DFT results

[r²SCAN+rVV10] UScPo3 (Cmcm): modulus of the U atomic spin moment with SO coupling = 2.70 μB, total spin magnetization with SOC = 2.91 μB per formula unit